First-principles data

crystal; space group; system; method; remark; result
Mg4Pt2PdAu; R-3m; -; HISS; -; density of states within about 0.2 eV of the Fermi level 0.268 states/eV per atom
La2Ni4ZnAl3; P-4m2; -; MACE-MPA-0 (machine-learned potential); -; "elastic constant C11 110.3 GPa; elastic constant C12 39.16 GPa; elastic constant C13 67.05 GPa; elastic constant C33 86.90 GPa; elastic constant C44 -69.46 GPa"
FePbGe; P42/mcm; -; MS-PBEl; -; calculated band gap 0.00 eV
ordered Hf0.5Ti0.5S0.5SeTe0.5; Pm; sheared by +2.25% between the [001] and [010] axes; r²SCAN+D3(BJ); doubtful: the cells may differ in a second way, such as a distortion that only some of them made, so their differences needn't come from the stated change; "density of states within about 0.2 eV of the Fermi level 0.086 states/eV per atom; energy relative to the unstrained cell 0.918 meV/atom"
CsKSb3; Fmmm; -; GGA-PBEsol; -; volume 41.2 Å³ per atom
Li2Ba2SbBi; P-6m2; sheared by +4.5% between the [0001] and [11-20] axes; LDA; doubtful; mean electron mass 0.31 electron masses
Y6WO12; R-3; -; r²SCAN; -; median energy of the optical transitions 9.038 eV
SnPt3Se8; P-3m1; -; rev-vdW-DF2; -; density of states within about 0.4 eV of the Fermi level 0.248 states/eV per atom
ordered BaZr0.75Ti0.25O3; P4/mmm; 8 GPa; r²SCAN; -; change in volume -4.276 %
MnFe2Si; P4/mmm; -; r²SCAN; -; "density of states within about 0.4 eV of the Fermi level 0.595 states/eV per atom; spin polarisation near the Fermi level -21.85 %; largest spin moment on one atom 3.312 μB; energy relative to the Fm-3m order 70.46 meV/atom"
W2CoAg4Cu; P4/mmm; -; GGA-PBEsol; -; density of states within about 0.2 eV of the Fermi level 1.158 states/eV per atom
Yb3InN2; P63/mmc; -; r²SCAN; -; volume 19.3 Å³ per atom